{"compound": "pair of neutral N and Y atoms in vacuum", "system": "lowest electronic state found, spin-unrestricted", "method": "scalar-relativistic r²SCAN", "net number of unpaired spins at a separation of 1 Å": 0.00, "net number of unpaired spins at a separation of 1.1 Å": 0.00, "net number of unpaired spins at a separation of 1.2 Å": 0.00, "net number of unpaired spins at a separation of 1.3 Å": 0.00, "net number of unpaired spins at a separation of 1.4 Å": 0.00, "net number of unpaired spins at a separation of 1.5 Å": 0.00}
{"compound": "pair of neutral Co and Tc atoms in vacuum", "system": "lowest electronic state found, spin-unrestricted", "method": "scalar-relativistic r²SCAN", "remark": "spin-contaminated, so the true ground state's may differ", "net number of unpaired spins at a separation of 1.2 Å": 0.00, "net number of unpaired spins at a separation of 1.3 Å": 0.00, "net number of unpaired spins at a separation of 1.4 Å": 0.00}
{"compound": "pair of neutral Cl and K atoms in vacuum", "system": "lowest electronic state found, spin-unrestricted", "method": "scalar-relativistic MP2", "remark": "unlike r2SCAN's", "net number of unpaired spins at a separation of 0.7 Å": 2, "net number of unpaired spins at a separation of 1 Å": 0.00}
{"compound": "pair of neutral Pd and In atoms in vacuum", "system": "lowest electronic state found, spin-unrestricted", "method": "scalar-relativistic Hartree-Fock", "remark": "unlike r2SCAN's", "net number of unpaired spins at a separation of 0.4 Å": 5, "net number of unpaired spins at a separation of 0.45 Å": 5, "net number of unpaired spins at a separation of 1.3 Å": 3}